DFT results

compound	case	method	remark	Gibbs energy of the reactant complex relative to the separated reactants (25 °C) [kJ/mol]	Gibbs energy of the first transition state relative to the separated reactants (Si-F forms and H transfer, 25 °C) [kJ/mol]	Gibbs energy of the first intermediate relative to the separated reactants (adduct, 25 °C) [kJ/mol]	Gibbs energy of the second transition state relative to the separated reactants (Si-O forms, 25 °C) [kJ/mol]	Gibbs energy of the second intermediate relative to the separated reactants (adduct, 25 °C) [kJ/mol]	Gibbs energy of the third intermediate relative to the separated reactants (adduct, 25 °C) [kJ/mol]
aqueous cleavage of the Si-O bond of SiF2-O in the ring SiF2O(SiH2O)3 (a cluster model of SiO2) by HF	3 further explicit waters, etchant at 1 mol/L, associative path	ωB97M-V/SMD//B3LYP-D4	this method missed its lab check	20.0	20.9	6.9	42.1	32.4	25.2